First-principles data

monoclinic AlGa3N4(010) [wurtzite (11-20)] on top of orthorhombic BiTaO4(010) was studied in r²SCAN+rVV10, where its work of separation equals 1.32 J/m², its shortest distance across equals 1.86 Å and its interface dipole equals 2.19 eV.
Within r²SCAN+rVV10, fcc Cu(110) on top of trigonal CaZn2As2(0001) (remark: this method failed a lab check: work of separation) is found to have a work of separation of 2.21 J/m².
NiGe(011) covered by Sb(0001) was studied in r²SCAN+rVV10, where its work of separation equals 0.78 J/m², its work of adhesion (at most twice the metal's surface energy) equals 0.60 J/m², its contact angle equals 0 degrees and its spacing equals 2.01 Å.
hexagonal WSe2(0001) on top of orthorhombic AlGaN2(100) [wurtzite (11-20)] was studied in r²SCAN+rVV10, where its work of separation equals 0.38 J/m², its shortest distance across equals 3.15 Å and its interface dipole equals -0.30 eV.
Within r²SCAN+rVV10, orthorhombic In4Se3(010) on top of cubic CdS(100) is found to have a work of separation of 0.51 J/m², a shortest distance across of 2.57 Å and an interface dipole of 0.61 eV.
TiSi2(010) (Fddd) on top of hexagonal CdSe(10-10) was studied in r²SCAN+rVV10 (remark: this method failed a lab check: work of separation), where its work of separation equals 0.94 J/m².
cubic SiC2N4(111) on top of rhombohedral AlF3(0001) was studied in r²SCAN+rVV10, where its work of separation equals 1.10 J/m², its shortest distance across equals 1.70 Å and its interface dipole equals -1.70 eV.
WO3(−101) covered by Bi(0001) was studied in r²SCAN+rVV10 (remark: this method failed a lab check: a work of adhesion's change between two substrates), where its work of separation equals 0.41 J/m² and its work of adhesion (at most twice the metal's surface energy) equals 0.41 J/m².
monoclinic TaSe3(001) on top of cubic LiZn(110) was studied in r²SCAN+rVV10, where its work of separation equals 1.39 J/m², its shortest distance across equals 2.41 Å and its contact potential equals 1.88 eV.
Ir(111) on V2O5(001) (shcherbinaite structure) was studied in r²SCAN+rVV10 (remark: this method failed a lab check: a work of adhesion's change between two substrates), where its work of separation equals 0.80 J/m², its work of adhesion (at most twice the metal's surface energy) equals 0.80 J/m² and its contact angle equals 136 degrees.
P4/mmm PdHg(110) on P-3m1 PtSe2(0001) was studied in r²SCAN+rVV10, where its work of separation equals 0.89 J/m², its shortest distance across equals 2.59 Å and its contact potential equals -0.46 eV.
orthorhombic CaAg(001) on top of trigonal TiTe2(0001) was studied in r²SCAN+rVV10, where its work of separation equals 1.21 J/m², its shortest distance across equals 2.79 Å and its contact potential equals -1.83 eV.
Within r²SCAN+rVV10, P63mc CdS(11-20) on P42/mnm RuIn3(100) is found to have a work of separation of 1.14 J/m², a shortest distance across of 2.52 Å and an interface dipole of 0.34 eV.
tetragonal WB(001) on top of tetragonal HgCdTe2(001) [zincblende (100)] was studied in r²SCAN+rVV10 (remark: this method failed a lab check: work of separation), where its work of separation equals 0.92 J/m².
Within r²SCAN+rVV10, tetragonal TiSb2(110) on top of monoclinic MgV2O6(001) (remark: this method failed a lab check: work of separation) is found to have a work of separation of 1.21 J/m².
Within r²SCAN+rVV10, Pm-3m TmMg(110) on P2/c LuTaO4(010) (remark: this method failed a lab check: work of separation) is found to have a work of separation of 1.27 J/m².
Within r²SCAN+rVV10, MgO(001) covered by Au(001) (remark: this method failed a lab check: a work of adhesion's change between two substrates) is found to have a work of separation of 0.79 J/m², a work of adhesion (at most twice the metal's surface energy) of 0.79 J/m² and a contact angle of 116 degrees. As measured, Au on MgO has a work of adhesion of 0.67 J/m² ((100) face, solid metal particles, ultrahigh vacuum, HRTEM particle shape).
Os(0001) on SrMoO3(110) (cubic perovskite structure) was studied in r²SCAN+rVV10, where its work of separation equals 2.10 J/m², its work of adhesion (at most twice the metal's surface energy) equals 2.10 J/m², its contact angle equals 115 degrees and its spacing equals 1.81 Å.
Within r²SCAN+rVV10, hexagonal Sm(0001) on top of α-GaF3(0001) (remark: this method failed a lab check: work of separation) is found to have a work of separation of 3.55 J/m².
P63/mmc NbSe2(0001) on P63/mmc ZrNi3(0001) was studied in r²SCAN+rVV10, where its work of separation equals 2.16 J/m², its shortest distance across equals 2.36 Å and its contact potential equals 1.05 eV.
tetragonal zirconia-type ZrO2(001) covered by Cu(111) was studied in r²SCAN+rVV10 (remark: this method failed a lab check: a work of adhesion's change between two substrates), where its work of separation equals 0.86 J/m², its work of adhesion (at most twice the metal's surface energy) equals 0.86 J/m² and its contact angle equals 122 degrees. When Cu on ZrO2 is measured, the work of adhesion is 0.65 J/m² (liquid metal).
Within r²SCAN+rVV10, P63/mmc Li3As(10-11) on Fm-3m CaSe(100) is found to have a work of separation of 0.77 J/m², a shortest distance across of 2.48 Å and an interface dipole of -0.48 eV.
CeO2(111) covered by Mo(110) was studied in r²SCAN+rVV10 (remark: this method failed a lab check: a work of adhesion's change between two substrates), where its work of separation equals 2.50 J/m², its work of adhesion (at most twice the metal's surface energy) equals 2.50 J/m² and its contact angle equals 105 degrees.
Within r²SCAN+rVV10, D8m W5Si3(100) on top of orthorhombic RuSb2(101) (remark: this method failed a lab check: work of separation) is found to have a work of separation of 2.53 J/m².
Within r²SCAN+rVV10, P42/mnm TiO2(101) on R3m InGaZnO4(11-20) is found to have a work of separation of 1.18 J/m², a shortest distance across of 1.78 Å and an interface dipole of 0.91 eV.
polar orthorhombic ZrO2(100) on top of monoclinic HfSe3(001) was studied in r²SCAN+rVV10, where its work of separation equals 0.36 J/m², its shortest distance across equals 3.08 Å and its interface dipole equals 0.76 eV.
trigonal HfS2(0001) on top of rhombohedral Ba2PCl(0001) was studied in r²SCAN+rVV10, where its work of separation equals 0.23 J/m², its shortest distance across equals 3.13 Å and its interface dipole equals 1.46 eV.
Within r²SCAN+rVV10, PbO(001) covered by Sb(0001) (remark: this method failed a lab check: a work of adhesion's change between two substrates) is found to have a work of separation of 0.34 J/m² and a work of adhesion (at most twice the metal's surface energy) of 0.34 J/m².
cubic LaSe(100) on top of hexagonal Ru(10-10) was studied in r²SCAN+rVV10, where its work of separation equals 3.03 J/m², its shortest distance across equals 2.52 Å and its contact potential equals -2.57 eV.
Within r²SCAN+rVV10, R-3c LaAlO3(0001) on R-3m MgB9N(0001) is found to have a work of separation of 1.70 J/m², a shortest distance across of 1.41 Å and an interface dipole of -0.68 eV.
Within r²SCAN+rVV10, Fm-3m Rh(111) on R-3c Zr3O(0001) is found to have a work of separation of 5.75 J/m², a shortest distance across of 2.42 Å and a contact potential of 0.81 eV.
Within r²SCAN+rVV10, CsCl-type PrMg(100) on top of B2 TbZn(100) is found to have a work of separation of 2.21 J/m², a shortest distance across of 2.92 Å and a contact potential of -1.75 eV.